With r2SCAN+D3(BJ), we obtain for C3H3BrN2O3 [No. 11] an average electron effective mass of 4.55 m_0.
With DFT-r2SCAN, we obtain for Au6GeIn [No. 69] a near-Fermi-level density of states (DOS, window half-width ≈ 0.4 eV) of 0.306 states/eV per atom.
Calculations on LiNbO3-type magnesium titanate [No. 161] (-2% biaxial strain in the (0001) plane) with DFT-HSE06 yield a calculated VBM–CBM gap of 5.18 eV. As measured, unstrained MgTiO3 (R-3) has a band gap of 3.7 eV (298 K).
Calculations on Al4CuIr5 [No. 123] (-1.5% biaxial strain in the (001) plane) with MACE-MPA-0 (machine-learned potential) yield a V/N of 13.4 Å^3/atom.
Calculations on Sn4HfS4Se6 [P3m1] with HSE06+D3 yield a calculated VBM–CBM gap of 1.42 eV.
Calculations on Ta15Ti [No. 221] with PET-OMat-S (machine-learned potential) yield a Hill shear modulus of 32.35 GPa, a Hill Young's modulus EH of 91.61 GPa, an elastic tensor component C11 of 216.9 GPa, an elastic tensor component C12 of 164.1 GPa, an elastic tensor component C44 of 37.08 GPa and a ν (Hill average) of 0.416.
Calculations on Rb3SbF6 [R3] with DFT-PBEsol yield an average electron effective mass of 2.02 m_0.
Calculations on Ta4Mo3 [I4/mmm] (-1% uniaxial strain along [100]) with DFT-r2SCAN yield a reflectance (589 nm) of 53.97 %, an index of refraction n for 589 nm light of 3.370, an optical extinction coefficient at a wavelength of 589 nm of 3.192, an index of refraction n for 193 nm light of 1.221 and an optical extinction coefficient at a wavelength of 193 nm of 3.350.
Calculations on Pb2Pd9Sn [No. 164] with mBEEF yield a near-Fermi-level density of states (DOS, window half-width ≈ 0.4 eV) of 0.462 states/eV per atom.
Calculations on Sr3Nb2O8 [R-3m] with DFT-PBEsol yield a harmonic average of the effective mass of holes over crystal directions of 2.161 m_0.
With SCAN, we obtain for LuNi5 [P6/mmm] a near-Fermi-level density of states (DOS, window half-width ≈ 0.2 eV) of 0.733 states/eV per atom, a spin polarisation in the vicinity of the Fermi level of -52.11 % and a maximum atom-resolved spin moment of 0.485 Bohr magnetons.
Calculations on Sb2Ga2SSe5 [P-3m1] (+1% uniaxial strain along [11-20], other dimensions held) with HSE12s yield a near-Fermi-level density of states (DOS, window half-width ≈ 0.2 eV) of 0.106 states/eV per atom.
Calculations on Au2Co2O6Te [No. 12] with r2SCAN+rVV10 yield a net magnetization of 0.54 Bohr magnetons per atom.
With DFT-PBEsol, we obtain for Co4HfSc3 [No. 47] (spins alternating (100) planes) a density of 7.778 g/cm3 and an average distance from each atom to its closest neighbor of 2.643 Å.
With PBEsol+DMFT, we obtain for Cs2MnF4 [I4/mmm] a maximum dynamically screened moment of a d shell in the paramagnetic state of 4.915 Bohr magnetons and a max. d-shell μ_inst of 4.923 Bohr magnetons.
With DFT-r2SCAN, we obtain for GaInS3 [No. 169] (at 1.5 GPa) a V/N of 22.9 Å^3/atom.